According to r2SCAN, orthorhombic TlTaNb12O33 (space group Pmmm) has a density of 4.69 g/cm³, an energy above competing phases of 27 meV/atom and a cohesive energy of 6.67 eV/atom.
At the r2SCAN level, triclinic Ta48AuGe15 (space group P1) shows a density of 14.94 g/cm³, an energy above competing phases of 15 meV/atom, a cohesive energy of 7.23 eV/atom and a states at Fermi level of 0.53 per eV per atom.
According to r2SCAN, Fe2AlB2 MAB phase has a density of 5.88 g/cm³, a cohesive energy of 5.37 eV/atom and a states at Fermi level of 0.131 per eV per atom.
At the r²SCAN+rVV10 level, orthorhombic B4AsP3 (space group Pmn2_1) shows a density of 3.62 g/cm³ and a cohesive energy of 5.25 eV/atom.
At the r2SCAN level, tetragonal K2PtO4 (space group I4/mmm) shows a density of 4.16 g/cm³ and a cohesive energy of 3.56 eV/atom.
At the r²SCANh level, tetragonal Cu16MnB15S32 (space group P-4) shows a density of 4.08 g/cm³.
According to r2SCAN, tetragonal Ca3In2N3 (space group I4/mmm) has a density of 4.61 g/cm³, a cohesive energy of 3.82 eV/atom and a states at Fermi level of 0.24 per eV per atom.
At the r²SCAN+rVV10 level, hexagonal CsTa7Mo6N18 (space group P-62m) shows a density of 9.22 g/cm³, a cohesive energy of 6.56 eV/atom and a states at Fermi level of 0.363 per eV per atom.
According to r2SCAN, Sr-åkermanite (Sr2MgSi2O7) (space group P-421m) has a density of 3.69 g/cm³, an energy above competing phases of -18 meV/atom and a cohesive energy of 6.11 eV/atom.
According to r2SCAN, KInMo3O8 (space group P63mc) has a density of 4.53 g/cm³, an energy above competing phases of 215 meV/atom and a cohesive energy of 5.16 eV/atom.
According to r2SCAN, chalcopyrite Ga2AsP (space group I-42d) has a density of 4.75 g/cm³, an energy above competing phases of 3 meV/atom and a cohesive energy of 3.47 eV/atom.
At the r2SCAN level, orthorhombic CsTa2Se4 (space group Pmmn) shows a density of 6.92 g/cm³, an energy above competing phases of -6 meV/atom, a cohesive energy of 4.96 eV/atom and a states at Fermi level of 0.38 per eV per atom.
At the r2SCAN level, monoclinic LiRh3O6 (space group Cm) shows a density of 6.69 g/cm³, an energy above competing phases of 7 meV/atom, a cohesive energy of 4.64 eV/atom and a states at Fermi level of 0.19 per eV per atom.
According to r²SCAN+rVV10, trigonal K6MgTa2(PO4)6 (space group P3) has a density of 3.39 g/cm³, an energy above competing phases of 28 meV/atom and a cohesive energy of 5.55 eV/atom.
At the r²SCAN+rVV10 level, tetragonal Cd2SnGeN4 (space group I-4) shows a density of 6.92 g/cm³ and a cohesive energy of 3.71 eV/atom.
According to r2SCAN, KSiAsTe (space group Pca21) has a density of 3.57 g/cm³, an energy above competing phases of 88 meV/atom and a cohesive energy of 3.20 eV/atom.